First-principles data

r2SCAN meta-GGA predicts that Gd3 Lu5 O12 [P1] has a mean electron mass of 0.54 m_e.